AlGaMgO4 (space group R3m), neutral oxygen vacancy (V_{O}) (next to 1 Ga and 3 Mg), pure-element reservoirs, 28-atom supercell by SevenNet-0 (machine-learned potential) => formation enthalpy 5.80 eV
cubic elpasolite Rb2KCrF6, (110) face, film thickness 6.3 Å by PW91 => electron affinity (EA) 1.57 eV
TaV4, thin (110)-oriented layer, slab thickness ca. 8 Å, Miller indices {321} in the underlying cubic lattice, Nb substitution at the outermost V positions by DFT (PBEsol) => mean density of states in a window of roughly ±0.2 eV centred on EF 1.345 states/eV per atom
Al2NP (space group R3m), (11-20) face, film thickness 3.4 Å by DFT (PBE) => surface formation energy 0.39 J/m²
SbAsO4 (space group P21/m), freestanding sheet, number of layers: 1 by r²SCAN+D3(BJ) => electron affinity (EA) 2.70 eV
BiSbSeTe2 (space group R3m), freestanding sheet, number of layers: 1 by RPBE+D3 => VBM depth below vacuum 5.06 eV
SiGe (space group P-3m1), B substituting for Si (next to 4 Si), under -1.2% of biaxial strain in the (0001) plane, 1 in 16 by DFT (PBEsol) => a 3.869 Å, length of lattice vector c 12.84 Å, mean distance between the dopant and its 4 nearest neighbours 2.107 Å, relative change in volume per atom -0.983 %
CoMgZn3O5 (space group Imm2) by rigid-ion Morse (force field) => GH 107.1 GPa, E_Hill 268.1 GPa, largest normal-mode wavenumber at the simulation cell's Brillouin-zone center 663.8 1/cm, E_mix (ref. CoZn4O5 and CoMg4O5, both Immm) 0.473 meV per atom
beta-trigermanium tetranitride (space group P63/m), neutral nitrogen interstitial (N_{i}), 28-atom supercell by DFT (PBEsol) => maximum change in position of a host atom 0.805 Å
ordered MgSn0.5Si0.5N2 (space group I-4) by DFT (PBE) => calculated Eg 2.04 eV
Cd5ZnS5Se (space group P2), Sb substituting for S (site 2 of 3), 1 in 10 by PBE+D3 (remark: doubtful: it includes the strain energy of another functional's geometry) => substitution energy E_sub 2.34 eV
aluminum(III) oxide (space group R3m), (11-20) face, film thickness 9.0 Å by AM05 => electron affinity (EA) 3.37 eV; vs observed: Al2O3 (amorphous): electron affinity 3 eV
FeCoTe2 (space group P-4m2), freestanding sheet, number of layers: 1 by DFT-LDA (remark: doubtful) => cleaving energy 0.52 J/m²
AlB2 (space group P6/mmm), (11-20) surface, 10.5 Å film by DFT-LDA (remark: doubtful: it includes the strain energy of another functional's geometry) => surface formation energy 2.47 J/m²
Hf4CN3 (space group Cmmm) by SCAN => mean density of states in a window of roughly ±0.4 eV centred on EF 0.242 states/eV per atom
Ti2Rh3Co3 (space group P-4m2) by PET-OMat-S (machine-learned potential) => bulk elastic modulus 188 GPa
Na6ZnGe2 (space group C2/m), (010) face, film thickness 7.8 Å by DFT (PBEsol) => mean density of states in a window of roughly ±0.2 eV centred on EF 0.376 states/eV per atom
W2MoN3 (space group P3m1), zirconium incorporated on the tungsten sublattice (Zr_{W}) (site 1 of 4), with 6.25% zirconium by DFT (PBE) => mean density of states in a window of roughly ±0.4 eV centred on EF 0.666 states/eV per atom
D022 titanium trialuminide by EAM (force field) (remark: doubtful: it relaxed to a cell whose proportions differ from the given one's by over 8%) => atomic volume 16.7 Å³/atom
rammelsbergite (NiAs2) (space group Pnnm), (010) surface, 11.5 Å film by DFT-LDA => calculated Eg 0.00 eV; vs observed: bulk NiAs2 (β, rammelsbergite, marcasite type, Pnnm): band gap 0.05 eV (ceramic, thermal gap, approximate, from data at 400-500 K, resistivity vs temperature)
thortveitite-type scandium pyrosilicate, (110) face, film thickness 15.2 Å by PBEsol0 => VBM depth below vacuum 8.77 eV
diantimony trisulfide (space group Pnma), freestanding sheet, number of layers: 1 by r2SCAN meta-GGA => VBM depth below vacuum 5.54 eV
K2Au3 (space group Immm) by PET-MAD-S 1.6 (machine-learned potential) => formation enthalpy -0.37 eV/atom
CuSn4 (space group Ccce), (110) face, film thickness 5.5 Å by DFT (PBEsol) => mean density of states in a window of roughly ±0.2 eV centred on EF 0.421 states/eV per atom
ordered Sn0.5Ge0.25Si0.25 (space group R3m), (11-20) face, H-passivated thin film, t = 4.2 Å by AM05 => electron affinity (EA) 3.03 eV
δ-hafnium(III) nitride, (001) face, film thickness 20.4 Å by DFT (PBEsol) (remark: doubtful: it includes the strain energy of another functional's geometry) => surface formation energy 1.71 J/m²
4H-Au (space group P63/mmc), (0001) surface, 16.8 Å film by DFT (PBE) => mean density of states in a window of roughly ±0.2 eV centred on EF 0.303 states/eV per atom
ordered NiPt3Ge0.5Si1.5 (space group Pm) by revTPSS => mean density of states in a window of roughly ±0.4 eV centred on EF 0.274 states/eV per atom
In4Ga2P3Sb3 (space group C2) by PET-MAD-S 1.6 (machine-learned potential) => formation enthalpy -0.28 eV/atom
LiSbTe2 (space group P-3m1), (10-10) face, film thickness 3.7 Å by r2SCAN meta-GGA (remark: doubtful: it includes the strain energy of another functional's geometry) => surface formation energy 0.43 J/m²
Al4BSb3As2 (space group Cm) by SevenNet-0 (machine-learned potential) => atomic volume 24.5 Å³/atom
ReO3-type tungstia, nitrogen incorporated on the oxygen sublattice (N_{O}), 1 in every 24 substituted by r2SCAN meta-GGA (remark: doubtful) => maximum local spin moment 0.560 Bohr magnetons